## YReFe2B2 [R-3m]
r²SCAN results
magnetization M: 0.75 μB per atom

## beryllium molybdate [P-1, no. 2]
r2SCAN+rVV10 results
magnetization M: 0.00 μB per atom

## CrIr₂MoO₁₀ [P1, no. 1]
r²SCAN results
magnetization M: 0.13 μB per atom

## Ta3Ni2Ga [Cmcm]
r²SCAN results
magnetization M: 0.00 μB per atom

## Ca₆LiN₆Ni₅ [P2/m, no. 10]
GGA-PBEsol results
magnetization M: 0.00 μB per atom

## Co4Ni2Cu11 [R-3m]
r²SCAN results
remark: the magnetic order is undecided
magnetization M: 0.51 μB per atom

## Mn₂NPt [P6₃/mmc, no. 194]
r²SCAN results
magnetization M: 0.00 μB per atom

## S₄Zn₂Zr [P-31m, no. 162]
r2SCAN+rVV10 results
magnetization M: 0.00 μB per atom

## Au₂CoTe₅ [P-1, no. 2]
r2SCAN+rVV10 results
remark: the magnetic order is undecided
magnetization M: 0.01 μB per atom

## NbVS3 [P312]
r2SCAN+rVV10 results
remark: the magnetic order is undecided
magnetization M: 0.00 μB per atom

## As₃Mn₃Mo [P4/nmm, no. 129]
r2SCAN+rVV10 results
magnetization M: 1.09 μB per atom

## HgTe [P42/mnm]
r2SCAN+rVV10 results
magnetization M: 0.00 μB per atom

## OsRu₃Sb₂Ti₃ [R3m, no. 160]
r²SCAN results
magnetization M: 0.00 μB per atom

## Na2HgSn [Cmcm]
r2SCAN+rVV10 results
magnetization M: 0.00 μB per atom

## CaTi4O8 [P-1]
r2SCAN+U results
magnetization M: 0.00 μB per atom

## ZrVGe2 [P-3m1]
r²SCAN results
magnetization M: 0.00 μB per atom